{"formula": "Ni3Sn5Sb", "sg": "P2/m", "xc": "DFT (r2SCAN)", "V/N [Å3/atom]": 20.8}
{"formula": "GdRu2Al10", "sg": "Cmcm", "xc": "DFT (r2SCAN)", "remark": "metallic, and in good metals electrons carry most of the heat", "Pugh's ratio B/G": 1.58, "speed of sound (longitudinal) [km/s]": 6.75, "shear wave velocity [km/s]": 3.96, "vm [km/s]": 4.39, "Debye temperature [K]": 517, "κ_min [W/m·K]": 1.3}
{"formula": "Hf₆Co₂N", "sg": "P2₁/c, no. 14", "xc": "DFT (r2SCAN)", "electron occupation of the 5d subshell per hafnium atom": 2.9, "centroid of the occupied Hf 5d PDOS (EF = 0) [eV]": -2.10, "electron occupation of the 3d subshell per cobalt atom": 7.9, "centroid of the occupied Co 3d PDOS (EF = 0) [eV]": -2.07, "electron occupation of the 2p subshell per nitrogen atom": 4.1, "centroid of the occupied N 2p PDOS (EF = 0) [eV]": -5.13}
{"formula": "Sr₃Se₂I₂", "sg": "C2/m, no. 12", "xc": "DFT (r2SCAN)", "r2SCAN band gap without spin-orbit coupling [eV]": 3.15}
{"formula": "Cs₂BaSn₂Se₄", "sg": "C2/m, no. 12", "xc": "r2SCAN+rVV10", "me* [m_e]": 0.36}
{"formula": "Ta3FeRu2", "sg": "Cmmm", "xc": "DFT (r2SCAN)", "density of states at the Fermi level with spin-orbit coupling [per eV per atom]": 0.42, "cohesive energy Ec including the spin-orbit interaction [eV atom⁻¹]": 6.87}
{"formula": "MnBr3", "sg": "P-1", "xc": "r2SCAN+U+rVV10", "total magnetic moment per atom [μB/atom]": 0.00}
{"formula": "RhPdPt₂", "sg": "P4/mmm, no. 123", "xc": "DFT (r2SCAN)", "slope of ln(magnetic moment) vs. ln(volume)": 3.88, "bulk modulus −V(∂P/∂V) [GPa]": 230}
{"formula": "Pt₂AgGa", "sg": "P4/mmm, no. 123", "xc": "DFT (r2SCAN)", "remark": "metallic, and in good metals electrons carry most of the heat", "electronic part of the thermal conductivity at 300 K derived from the electrical resistivity via the W–F law [W/m·K]": 190, "Pugh's ratio B/G": 3.09, "speed of sound (longitudinal) [km/s]": 4.07, "shear wave velocity [km/s]": 1.93, "vm [km/s]": 2.18, "Debye temperature [K]": 260, "κ_min [W/m·K]": 0.71}
{"formula": "C₉H₁₃N₅O₆", "sg": "P-1, no. 2", "xc": "hybrid DFT (HSE06)", "computed electronic band gap [eV]": 3.04}
{"formula": "CaRu(BO₃)₂", "sg": "R-3, no. 148", "xc": "DFT (r2SCAN)", "largest local spin moment inside an integration sphere [Bohr magnetons]": 1.18}
{"formula": "MnRhIr₃", "sg": "Cm, no. 8", "xc": "DFT (r2SCAN)", "density of states at the Fermi level with spin-orbit coupling [per eV per atom]": 0.82, "cohesive energy Ec including the spin-orbit interaction [eV atom⁻¹]": 5.72}